Computed values

* TlHgF3 (Pnma, #62): DFT (r2SCAN) ΔHf -1.72 eV/atom
* LiAlO2 (P41212): evGW0 calculated band gap 8.62 eV
* TaBS (R3m, #160): r2SCAN+rVV10 magnetic moment per atom 0.00 Bohr magnetons per atom
* Cs3NaSn4 (Cmcm, #63): DFT (PBE) calculated direct band gap 1.00 eV
* BaPdO2 (P4/mmm): hybrid DFT (HSE06) magnetic moment per atom 0.00 Bohr magnetons per atom
* copper monoiodide (CuI) (P-3m1, #164): r2SCAN+rVV10 ΔHf -0.18 eV/atom; vs experiment: CuI (marshite, F-43m): formation enthalpy = -67.8 kJ/mol, or -0.351 eV/atom (298 K)
* Th2H2Se (P-3m1, #164): DFT (r2SCAN) cell volume per atom 18.8 Å³ per atom
* ZrNbCo2H6 (Amm2, #38): DFT (r2SCAN) ΔHf -0.28 eV/atom
* SiCCl2F6 (P21, #4): r2SCAN+rVV10 energy relative to the most stable decomposition products 25 meV atom⁻¹, atomization energy per atom 4.31 eV/atom
* Fe6Si2P (P-62m, #189): DFT (r2SCAN) crystal density 6.89 g/cc, atomization energy per atom 4.79 eV/atom, total DOS at the Fermi energy 0.49 per eV per atom
* KCaNi2H6 (Fm-3m, #225): DFT (r2SCAN) magnetic moment per atom 0.00 Bohr magnetons per atom
* CuHgPS4 (Pna21, #33): r2SCAN+rVV10 cell volume per atom 20.9 Å³ per atom
* Mn2Ni6H (Fm-3m, #225): DFT (r2SCAN) ΔHf -0.18 eV/atom
* Ca4MnS5 (R-3m): r2SCAN+rVV10 cell volume per atom 21.6 Å³ per atom
* Cs4Co3O8 (P-4): r2SCAN+U ΔHf -1.19 eV/atom
* Cd2OS (Pmc21, #26): hybrid DFT (HSE06) calculated direct band gap 1.30 eV, crystal density 5.56 g/cc, energy relative to the most stable decomposition products 46 meV atom⁻¹
* Co2V4O13 (C2/m, #12): r2SCAN+U magnetic moment per atom 0.00 Bohr magnetons per atom
* Li5Al3Mo2O10 (C2/m, #12): r2SCAN+U calculated direct band gap 4.13 eV
* KHf2N3 (I4/mmm, #139): DFT (r2SCAN) calculated direct band gap 1.86 eV
* ReNi2Os (Cmcm): DFT (r2SCAN) ΔHf 0.05 eV/atom
* SrNbB4 (P6/mmm, #191), no spin: DFT (r2SCAN) bulk modulus B 179 GPa
* RbBaTaSe4 (P21/m, #11): DFT (PBE) crystal density 4.68 g/cc, energy relative to the most stable decomposition products -126 meV atom⁻¹, atomization energy per atom 4.38 eV/atom
* CsLiAu2S2 (Cccm, #66): DFT (PBEsol) crystal density 6.69 g/cc
* NaBa2IO6 (Fm-3m, #225): DFT (PBE) cell volume per atom 15.1 Å³ per atom
* Pb2CoVO5 (Pnma): r2SCAN+U ΔHf -1.65 eV/atom
* WFe2 (P63/mmc, #194), no spin: DFT (r2SCAN) calculated band gap 0.00 eV
* Fe2P2O7 (P21/c): r2SCAN+U site magnetic moment (max.) 3.45 μ_B, μ_0M_s 0.00 T, energy of the lowest non-ferromagnetic order relative to the ferromagnetic state -9 meV per magnetic atom
* Mg2SiSe4 (I-4, #82): HSEsol cell volume per atom 24.9 Å³ per atom
* LiLu5S8 (C2/m, #12): DFT (r2SCAN) cell volume per atom 22.7 Å³ per atom
* HoS2 (P21/c): DFT (PBE) elastic shear modulus 47 GPa, elastic modulus (E) 118 GPa
* Ba2MnTcO6 (P-3m1, #164): DFT (r2SCAN) ΔHf -2.50 eV/atom
* Heusler DyAg2In: DFT (PBE) ΔHf -0.38 eV/atom